| Formula | Symmetry | Theory | Mean linear thermal expansion (100 K) [ppm/K] | Mean linear thermal expansion (200 K) [ppm/K] | Mean linear thermal expansion (300 K) [ppm/K] | Mean linear thermal expansion (400 K) [ppm/K] | Mean linear thermal expansion (500 K) [ppm/K] | Mean linear thermal expansion (700 K) [ppm/K] |
|---|---|---|---|---|---|---|---|---|
| Gd1 O19 Ta7 | P$\bar{6}$c2 | DFT (r2SCAN) | 3.2 | 4.8 | 5.8 | 6.4 | 6.8 | 7.1 |
| Ba4Sn3O10 | I4/mmm | DFT (r2SCAN) | 5.3 | 8.1 | 9.4 | 10.1 | 10.4 | 10.8 |